Computed values

Formula	Space group	Method	Result
AlInB2As4	I-42m, tetragonal	DFT-PBEsol	calculated band gap E_g 0.29 eV
Bi2Si2O7	Fd-3m	DFT (r2SCAN)	enthalpy of formation -2.01 eV atom⁻¹
MgAs2O6	P-31m	HSE12	calculated band gap E_g 5.93 eV
Sn2PdBa	Pnma, orthorhombic	DFT (r2SCAN)	density of states within about 0.4 eV of the Fermi energy 0.394 states/eV per atom